crystal	symmetry	theory	remark	energy of mixing from Sr2ZrHfO6 and Pb2ZrHfO6 in the I4/m structure [meV/atom]
tetragonal HfZrPbSrO6	I-4	PBE	doubtful: it includes the strain energy of another functional's geometry	-1.413